α-Al2O3(0001) hydroxylated to 15.3 bridging OH/nm², reaction O-H* + (O)2GaMe* → (O)3Ga* + CH4 (later ligand exchange; following O-H* + GaMe3 → O-GaMe2* + CH4 and then O-H* + O-GaMe2* → (O)2GaMe* + CH4; the grafted Ga is bonded to two O and one OH of the surface), 1.37 nm² cell; r2SCAN+rVV10; position of the slab's highest filled level on the vacuum scale prior to the reaction step: -5.63 eV; vacuum-referenced LUMO level of the slab prior to the reaction: -0.77 eV; μ_z(TS) − μ_z(initial surface) per cell with z pointing out of the surface: 0.13 e Å
AlN(10-10) with each topmost Al capped by one OH and each topmost N by one H, etch step *Al + *OH + HCl(g) + H2O(g) → *Al-Cl + H2O(g) + H2O(g) (HCl turning OH into H2O, with H2O as the proton's relay), 0.93 nm² cell; r2SCAN+rVV10 (remark: the surface is metastable, as it has a lower form); vacuum-referenced highest occupied eigenvalue of the slab prior to the step: -6.95 eV; E_LUMO − E_vac of the slab before reaction: -1.85 eV; slab HOMO energy vs. vacuum after reaction, with any gas-phase product removed: -7.27 eV; vacuum-referenced energy of the slab's lowest unoccupied state after reaction and desorption of any volatile product: -2.15 eV
OH-covered a-SiO2 with 4.1 OH sites per nm², reaction O-H* + O-B(OiPr)2* → (O)2B(OiPr)* + iPrOH (later ligand exchange; following O-H* + B(OiPr)3 → O-B(OiPr)2* + iPrOH; the grafted B is bonded to one O of the surface), 1.45 nm² cell; r2SCAN+rVV10 (remark: one patch of a glass that a learned potential made); position of the slab's highest filled level on the vacuum scale prior to the reaction step: -7.53 eV; vacuum-referenced LUMO level of the slab prior to the reaction: -1.50 eV; μ_z(TS) − μ_z(initial surface) per cell with z pointing out of the surface: 0.02 e Å
hydroxylated monoclinic-phase HfO2(-111) at 2.3 terminal plus 2.3 bridging OH per nm², reaction O-InMe2* + H2O → O-InMe(OH)* + CH4 (co-reactant's ligand exchange; following O-H* + InMe3 → O-InMe2* + CH4; the grafted In is bonded to one O and one OH of the surface), 1.31 nm² cell; r2SCAN+rVV10; position of the slab's highest filled level on the vacuum scale prior to the reaction step: -6.46 eV; vacuum-referenced LUMO level of the slab prior to the reaction: -1.91 eV; μ_z(TS) − μ_z(initial surface) per cell with z pointing out of the surface: 0.29 e Å
germanium (100)-(2×1) surface whose dimers each carry one OH and one H, with OH always on the same side of the row, etch step (*Ge)2(*GeH)Ge(OH) + HF(g) → (*Ge)(*GeH)GeF(OH) + *GeH (HF breaking the Ge-Ge back bond), at the Ge that starts bonded to O at 1.80, Ge at 2.44, Ge at 2.45 and Ge at 2.52 Å, whose 2.44 Å bond breaks, 1.28 nm² cell; r2SCAN+rVV10 (remark: its k-points omit Γ, so the gap may be too wide); vacuum-referenced highest occupied eigenvalue of the slab prior to the step: -5.08 eV; E_LUMO − E_vac of the slab before reaction: -3.68 eV
H-covered AlN(0001), neutral P atom on N's site, H on three top atoms in four, 1.00 nm² cell; r2SCAN+rVV10 (remark: includes a rearrangement of the surface; its k-points omit Γ, so the gap may be too wide); slab HOMO level with P in the first subsurface atomic layer, relative to vacuum: -7.62 eV; E_LUMO − E_vac of the slab with P in atomic layer 2: -3.65 eV; highest occupied level of the slab (with P in the sixth atomic layer, relative to vacuum): -8.15 eV; lowest unoccupied level of the slab (with P in the sixth atomic layer, relative to vacuum): -4.18 eV
pristine (-111) facet of monoclinic-phase ZrO2, etch step Br2(g) → Br (on 1 O) + Br (on 1 Zr) (Br2 breaking its Br-Br bond), 1.33 nm² cell; r2SCAN+rVV10; vacuum-referenced highest occupied eigenvalue of the slab prior to the step: -6.88 eV; E_LUMO − E_vac of the slab before reaction: -2.72 eV; change in the slab's outward dipole per simulation cell on going from the unreacted surface to the saddle point: -0.39 e Å
bare MgO(100), etch step COF2(g) → COF (on 1 Mg and 1 O) + F (on 2 Mg), with the surface's Mg-O parted (COF2 breaking its C-F bond), 1.41 nm² cell; r2SCAN+rVV10; vacuum-referenced highest occupied eigenvalue of the slab prior to the step: -5.47 eV; E_LUMO − E_vac of the slab before reaction: -1.40 eV
Si2N2O (amorphous, surface groups per nm²: 1.7 NH2, 3.4 OH, 3.4 NH), etch step (*NH)(*O)SiF2 + HF(g) + HF(g) → (*NH)SiF3 + *OH + HF(g) (HF breaking the Si-O back bond, with a second HF as the proton's relay; once the site has reacted with 1 HF), at the Si that starts bonded to F at 1.58, F at 1.60, O at 1.62 and N at 1.68 Å, whose 1.62 Å bond breaks, 1.18 nm² cell; r2SCAN+rVV10 (remark: its edge-sharing tetrahedra may be unusually reactive; one patch of a glass that a learned potential made; one site of one small amorphous model; the surface is metastable, as it has a lower form); slab HOMO energy vs. vacuum after reaction, with any gas-phase product removed: -6.22 eV; vacuum-referenced energy of the slab's lowest unoccupied state after reaction and desorption of any volatile product: -1.75 eV; outward surface dipole change per cell from before to after the step, with any gas-phase product removed: -0.46 e Å
bare (110) surface of rutile GeO2, etch step F2(g) → F (on 1 Ge) + F (on 1 O) (F2 breaking its F-F bond), 1.07 nm² cell; r2SCAN+rVV10 (remark: sensitive to the slab's thickness); vacuum-referenced highest occupied eigenvalue of the slab prior to the step: -8.28 eV; E_LUMO − E_vac of the slab before reaction: -6.02 eV; change Δp in the outward component of the cell's electric dipole moment from the starting surface to the final state with products adsorbed: -0.12 e Å
Si(100)-(2×1):H with one H per dimer atom, etch step (*Si)2(*SiH)SiH + F2(g) → (*Si)2SiHF + *SiHF (F2 breaking the Si-Si dimer bond; biaxially strained by -2%), 1.14 nm² cell; r2SCAN+rVV10 (remark: its k-points omit Γ, so the gap may be too wide); vacuum-referenced highest occupied eigenvalue of the slab prior to the step: -5.05 eV; E_LUMO − E_vac of the slab before reaction: -3.39 eV
β-Si3N4(0001) functionalized with 6.0 NH2 and 6.0 NH per square nanometer, reaction N-H* + N-ZnEt* → (N)2Zn* + C2H6 (later ligand exchange; following N-H* + ZnEt2 → N-ZnEt* + C2H6; the grafted Zn is bonded to one N and one NH2 of the surface), 1.50 nm² cell; r2SCAN+rVV10; position of the slab's highest filled level on the vacuum scale prior to the reaction step: -4.45 eV; vacuum-referenced LUMO level of the slab prior to the reaction: -0.74 eV; μ_z(TS) − μ_z(initial surface) per cell with z pointing out of the surface: 0.16 e Å
bare (110)-oriented GaP substrate, etch step *PH2 + *PH → *P + PH3(g) (PH3 forming from PH2 and a neighbouring PH; once the site has reacted with 3 HF), 1.25 nm² cell; r2SCAN+rVV10 (remark: its k-points omit Γ, so the gap may be too wide; the product's form varies between like surfaces); slab HOMO energy vs. vacuum after reaction, with any gas-phase product removed: -6.39 eV; vacuum-referenced energy of the slab's lowest unoccupied state after reaction and desorption of any volatile product: -4.60 eV